1. Ca₂AsN₃ [Cmc2₁]: rMGGAC electron effective mass m* 0.89 m_e
2. CaCd2ZnTe4 [R3m]: DFT (r2SCAN) electron effective mass m* 0.13 m_e
3. Y₄S₂TeSeH₄ [C2/m]: DFT (r2SCAN) electron effective mass m* 0.32 m_e
4. MgAs₂O₆ [P-31m]: rMGGAC electron effective mass m* 0.39 m_e